Simulation summary

compound; symmetry; case; theory; remark; result
Sc6AgTeSe; #189; -; HSE06; doubtful: it includes the strain energy of another functional's geometry; ΔHf -0.71 eV/atom
ordered In0.25Ga0.75Sb0.5As0.5; #156; +1.2% axial strain in the [1-100] direction; PET-MAD-S 1.6 (machine-learned potential); -; "elastic strain energy 0.952 meV per atom; applied uniaxial stress (σ > 0 for tension) 0.917 GPa"